Computed values

[DFT-PBEsol] paraelectric CsH2PO4, shear strain of +3.38% between the [001] and [010] directions: average nearest-neighbor distance = 1.470 Å, shortest P nearest-neighbour distance = 1.517 Å, longest P bond length in the first coordination shell = 1.575 Å
[DFT-PBE] Fe3Si (Pm-3m), cell parameters taken from Fe3Ge: average nearest-neighbor distance = 2.572 Å, mean bond length between the Si site and its 12 nearest neighbours = 2.572 Å
[DFT-PBEsol] MnAuNiIn (F-43m), shear strain of +1.12% between the [110] and [001] directions: average nearest-neighbor distance = 2.691 Å, shortest In nearest-neighbour distance = 2.704 Å, longest In bond length in the first coordination shell = 2.719 Å
[DFT (LDA)] LiAlO2 (P63/mmc), on the lattice of LiGaO2: average nearest-neighbor distance = 1.838 Å, mean bond length between the Al site and its 6 nearest neighbours = 1.965 Å
[DFT-PBEsol] LuScSi2O7 (C2), biaxially strained by +1.6% in the (010) plane, cell otherwise fixed: average nearest-neighbor distance = 1.738 Å, shortest Si nearest-neighbour distance = 1.642 Å, longest Si bond length in the first coordination shell = 1.652 Å
[DFT-PBEsol] WSSe, nanosheet, +0.75% uniaxial strain along the shortest lattice vector: average nearest-neighbor distance = 2.441 Å, thickness between the outermost atoms = 3.236 Å, shortest W nearest-neighbour distance = 2.403 Å, longest W bond length in the first coordination shell = 2.523 Å, in-plane transverse strain = -0.143 %
[PBE+D3(BJ)] SbInSeTe2 (R3m), cell parameters taken from SbGaSeTe2: average nearest-neighbor distance = 2.892 Å, mean bond length between the In site and its 6 nearest neighbours = 2.863 Å
[PBE+D3(BJ)] ordered MoS1.5Se0.5 (P3m1), +3.6% strain along [1-100], no Poisson relaxation: average nearest-neighbor distance = 2.427 Å, shortest S nearest-neighbour distance = 2.402 Å, longest S bond length in the first coordination shell = 2.438 Å
[DFT-PBE] CaFCl (P63/mmc), biaxially strained by +2% in the (11-20) plane, cell otherwise fixed: average nearest-neighbor distance = 2.562 Å, shortest Cl nearest-neighbour distance = 3.110 Å, longest Cl bond length in the first coordination shell = 3.194 Å
[DFT-PBE] CoPt3GeSi3 (Pm), +1.5% uniaxial strain along [100], other dimensions held: average nearest-neighbor distance = 2.409 Å, shortest Ge nearest-neighbour distance = 2.449 Å, longest Ge bond length in the first coordination shell = 2.681 Å
[DFT (r2SCAN)] ZnGeO3 (R3c), cell parameters taken from ZnSnO3: average nearest-neighbor distance = 1.939 Å, mean bond length between the Ge site and its 6 nearest neighbours = 2.047 Å
[DFT-PBE] Fe2CoCu (P2/m), biaxially strained by +3.6% in the (001) plane, cell otherwise fixed: average nearest-neighbor distance = 2.566 Å, shortest Fe nearest-neighbour distance = 2.566 Å, longest Fe bond length in the first coordination shell = 2.636 Å
[rev-vdW-DF2] GeSc2Te4, nanosheet, biaxial in-plane strain ε = -1.2%: average nearest-neighbor distance = 2.831 Å, thickness between the outermost atoms = 11.12 Å, shortest Te nearest-neighbour distance = 2.766 Å, longest Te bond length in the first coordination shell = 3.015 Å
[PBE+D3(BJ)] TiSTe (P3m1), cell parameters taken from WSTe: average nearest-neighbor distance = 2.550 Å, mean bond length between the Ti site and its 6 nearest neighbours = 2.587 Å
[DFT-PBE] TiSiO4 (Cmmm), biaxially strained by +1.5% in the (010) plane, cell otherwise fixed: average nearest-neighbor distance = 1.862 Å, shortest Ti nearest-neighbour distance = 1.947 Å, longest Ti bond length in the first coordination shell = 2.024 Å
[DFT-PBEsol] HfMoSi (Pnma), shear strain of +2.25% between the [010] and [001] directions: average nearest-neighbor distance = 2.553 Å, shortest Hf nearest-neighbour distance = 2.704 Å, longest Hf bond length in the first coordination shell = 3.085 Å
[DFT-PBEsol] pyrite-type RuTe2: average nearest-neighbor distance = 2.647 Å, unit-cell edge length a = 6.400 Å, mean bond length between the Te site and its 4 nearest neighbours = 2.696 Å [experimental value: a = 6.403 Å (pyrite)]
[DFT-PBE] Sc4InN5 (R-3m), +2.4% biaxial strain in the (0001) plane, other dimensions held: average nearest-neighbor distance = 2.304 Å, shortest In nearest-neighbour distance = 2.364 Å, longest In bond length in the first coordination shell = 2.364 Å
[r2SCAN+D3(BJ)] SnSTe (P3m1), +3% strain along [0001], no Poisson relaxation: average nearest-neighbor distance = 2.750 Å, shortest S nearest-neighbour distance = 2.633 Å, longest S bond length in the first coordination shell = 2.653 Å
[DFT (LDA)] Nb2W2Mo (I4/mmm), +4.5% biaxial strain in the (001) plane, other dimensions held: average nearest-neighbor distance = 2.808 Å, shortest Mo nearest-neighbour distance = 2.826 Å, longest Mo bond length in the first coordination shell = 2.826 Å
[DFT (LDA)] B3 TiC, cell parameters taken from TaC: average nearest-neighbor distance = 2.066 Å, mean bond length between the Ti site and its 4 nearest neighbours = 2.066 Å
[PBE+D3(BJ)] Mo3ReS7Te (Cm), biaxially strained by +2.25% in the (100) plane, cell otherwise fixed: average nearest-neighbor distance = 2.430 Å, shortest Mo nearest-neighbour distance = 2.410 Å, longest Mo bond length in the first coordination shell = 2.452 Å
[DFT-PBEsol] Ag2CuSn (P-6m2), on the lattice of Pd2CuSn: average nearest-neighbor distance = 2.592 Å, mean bond length between the Ag site and its 8 nearest neighbours = 2.648 Å
[DFT-PBE] CaTiO2Te (P3m1), +2.25% shear strain between [0001] and [1-100]: average nearest-neighbor distance = 2.217 Å, shortest O nearest-neighbour distance = 1.906 Å, longest O bond length in the first coordination shell = 2.685 Å
[DFT-PBE] tetragonal MoSi2, biaxially strained by +2% in the (110) plane, cell otherwise fixed: average nearest-neighbor distance = 2.628 Å, shortest Si nearest-neighbour distance = 2.628 Å, longest Si bond length in the first coordination shell = 2.698 Å
[DFT-PBE] ZrTi3NbN5 (I4mm), biaxially strained by +3% in the (001) plane, cell otherwise fixed: average nearest-neighbor distance = 2.128 Å, shortest Ti nearest-neighbour distance = 2.066 Å, longest Ti bond length in the first coordination shell = 2.253 Å
[DFT (LDA)] ScNbO4 (P-4m2) (remark: doubtful): average nearest-neighbor distance = 1.999 Å, mean bond length between the Sc site and its 4 nearest neighbours = 2.034 Å
[DFT-PBE] Ag2Na2Cl3Br (Pmm2), cell parameters taken from Ag2Cu2Cl3Br: average nearest-neighbor distance = 2.666 Å, mean bond length between the Na site and its 6 nearest neighbours = 2.735 Å
[DFT-PBEsol] InAlN2 (Cm), +1.6% biaxial strain in the (001) plane, other dimensions held: average nearest-neighbor distance = 1.977 Å, shortest Al nearest-neighbour distance = 1.863 Å, longest Al bond length in the first coordination shell = 2.019 Å
[PBE+D3(BJ)] TaWS4 (P-6m2), biaxially strained by +1% in the (0001) plane, cell otherwise fixed: average nearest-neighbor distance = 2.444 Å, shortest Ta nearest-neighbour distance = 2.458 Å, longest Ta bond length in the first coordination shell = 2.458 Å
[DFT-PBE] DyBi2O4Br (P4/mmm), cell parameters taken from DyBi2O4Cl: average nearest-neighbor distance = 2.415 Å, mean bond length between the Br site and its 20 nearest neighbours = 3.644 Å
[DFT-PBEsol] Ru2Ni2SiGe3 (Pm), cell parameters taken from Co2Ni2SiGe3: average nearest-neighbor distance = 2.305 Å, mean bond length between the Ru site and its 10 nearest neighbours = 2.552 Å